With rev-vdW-DF2//r²SCAN+rVV10, we obtain for the reaction O-H* + Hf(OtBu)4 → O-Hf(OtBu)3* + tBuOH (Hf(OtBu)4 = tetrakis(tert-butoxo)hafnium) on amorphous MoO3 with an OH density of 4.1 nm⁻², as a model of native Mo oxide (slab cell with a surface area of 1.46 nm²) (remark: not checked against measurements; one patch of a glass that a learned potential made) a reaction energy to the adsorbed products, relative to the separated reactants of -1.66 eV. With r²SCAN+rVV10, we obtain for one Ne atom in normal-density amorphous SiO2 generated by bond switching (site of lowest insertion energy in one supercell, nearest atom of the unperturbed glass 3.04 Å from its center, tightest contact Ne–O 3.05 Å, thermal motion neglected) (remark: the glass is a bond-switching model) a q_Bader(Ne) of -0.01 e, a maximum displacement magnitude among the glass matrix atoms of 0.02 Å and a strain energy stored in the glass of 0.00 eV. Calculations on CH3C(N)NC(CH2)CH2O(a) → CH3C(N)NC(CH2)CH2(a) + O(a) on the Cu(111) facet with harmonic transition-state theory on optB88-vdW//rev-vdW-DF2 (remark: the same calculation in rev-vdW-DF2 missed its lab check on barriers) yield a 200 °C forward rate constant, log10(k/s⁻¹) of 3.0, a 300 °C forward rate constant, log10(k/s⁻¹) of 4.6, a 400 °C forward rate constant, log10(k/s⁻¹) of 5.8 and a log10 of the reverse rate constant in s⁻¹ at 300 °C, per site at unit coverages of 6.8. Calculations on the aqueous equilibrium [Y(H2O)8]³⁺ + HPO4²⁻ ⇌ [Y(HPO4)(H2O)8]⁺ (ligand, in any protonation state: phosphate) with PBE0-D3(BJ)/SMD//B3LYP-D4 with no outer waters (remark: the same calculation in ωB97M-V/SMD missed its lab check; the method's mean absolute error on like measurements is 8.8 log units) yield a log K for binding at 25 °C of 12.6. With RPBE at r²SCAN's lattice, we obtain for an interstitial hydrogen atom in zinc-blende CdTe (space group #216) (orthorhombic C_2v center, charge q = -1) an average H–Cd bond length (2 bonds of the defect H, 64-site supercell, single k-point) of 1.965 Å. Calculations on an O atom (bonded to 1 In and 2 Ga at 1.84 to 2.24 Å) in amorphous In-Ga-Zn oxide (In:Ga:Zn = 1:2:1) (defect-free, quenched sample 3) with r2SCAN (remark: such values missed their lab check; a learned potential made the glass) yield a ¹⁷O QCC (C_Q) of 5.52 MHz and an EFG tensor asymmetry of 0.17. With r²SCAN+rVV10, we obtain for the reaction BCl3(g) + H* → BCl2* + HCl(g) (exchange with a surface group; the two bonds swap partners) at a surface Si atom that is rebonded to a step on hydrogen-covered silicon (001)-2×1 surface containing rebonded SB steps (lateral cell area of 4.73 nm²) a ZPE shift of the forward reaction barrier, from the adsorbed state of -0.08 eV, a zero-point correction to ETS, with the separated reactants as the zero of energy of -0.06 eV, a change in zero-point energy on adsorption, before reaction of 0.01 eV and a ΔZPE of reaction (separated reactants → separated products) of -0.05 eV. With r²SCAN-D4/SMD//B3LYP-D4, we obtain for splitting of Si(CH3)3–OSiH3 (a cluster mimicking low-k organosilica) at the Si–O bond by HF under aqueous conditions (associative pathway, 3 additional explicit waters, etchant concentration 1 mol/L) (remark: this method missed its lab check; in ωB97M-V/SMD it lies below a neighboring minimum, so is no barrier from that side) a Gibbs free energy of the first transition state (Si-F bond formation and 2 H transfers) relative to the separated reactants at 25 °C of 100.8 kJ mol⁻¹ and a ΔG(TS2, Si–O cleavage + 2 H transfers) vs. separated reactants at 25 °C of 97.6 kJ mol⁻¹. Calculations on a Si atom (bonded to H and 3 N) of intact adsorbed SiH(NMe2)3 on amorphous Al2O3 with 7.2 OH per nm² (coverage 0.90 per nm²) with HSE06 ΔSCF on r²SCAN+rVV10 geometries (remark: not checked against measurements; one small patch, and a learned potential made the glass; the surface is metastable, as it has a lower form) yield a core-level Si 2p3/2 binding-energy shift (relative to Si bonded to H and 3 N in gaseous SiH(NMe2)3) of 0.93 eV. With r²SCAN + Landauer transport, we obtain for Si at 12.3 atoms per nm² sandwiched between hcp Ru(0001) leads (layers listed bottom to top, close-packed directions aligned) (remark: this method missed its lab check on sharp joins of pure metals; an idealized interface; a lower structure may exist) a resistance–area product (RA) of 1.26 fΩ m², a mean reflection coefficient for electrons of 68.1 % and a Landauer conductance per unit area of 0.5417 ×10¹⁵ S/m². Calculations on a C atom (bonded to O and Ru, and to 2 Mo of the surface) of intact adsorbed RuCpEt(CO)2 on O-covered Mo(110) (0.50 ML, threefold sites, 2×1) (adsorbed at an areal density of 0.89/nm²) with RPBE ΔSCF on r²SCAN+rVV10 geometries (remark: not checked against measurements) yield a core-level C 1s binding-energy shift (relative to C bonded to O and Ru in gaseous RuCpEt(CO)2, after adding the adsorbate-free surface's work function) of -2.10 eV. With PBE0-D3(BJ)//ωB97X-D3(BJ), we obtain for the gas-phase dissociative ionization e⁻ + BCl3(OH2) → BCl3⁺ + H2O + 2 e⁻ (remark: not checked against measurements) a 0 K thermochemical threshold energy of 11.46 eV. Calculations on a Cl atom (in ClMoO2; bonded to Mo) of the adsorbed product of the step MoO2Cl2 → MoO2Cl* + Cl* on bare GaAs(110) (coverage 0.74 per nm²) with PBEsol ΔSCF on r²SCAN+rVV10 geometries (remark: not checked against measurements; the product may have lower forms; less sure, as electrons probably drifted into a level that the hole pulls down) yield a Cl 2p3/2 binding energy shift relative to Cl bonded to Mo in gas-phase MoO2Cl2 of -2.38 eV. With RPBE//rev-vdW-DF2, we obtain for the decomposition of adsorbed SiBr2Cl2 to adsorbed SiBr2Cl and adsorbed Cl on the silicon-terminated (10-11) face of hexagonal MoSi2 (remark: not checked against measurements; the surface itself rearranges) a ΔrE for separately adsorbed species of -0.16 eV. Calculations on Re on Se's site in free-standing monolayer 2H-WSe2 with r²SCAN+rVV10 (remark: not checked against measurements) yield a formation energy when neutral (from hcp Re and solid Se) of 5.94 eV. Calculations on MoCl5 adsorbed on a full inhibitor layer of 1,3-dimethylimidazol-2-ylidene (bound by IMe → C5H7N2* + ½ H2; 3.4 per nm²) on bare W(110) (1.48 nm² cell, gas at 10 Pa) with transition-state theory on r²SCAN+rVV10 (remark: not checked against measurements; with estimated vibrations) yield a log10 of the equilibrium site occupancy (fraction of sites) by the intact molecule at 400 °C, neglecting reactions of 0.0.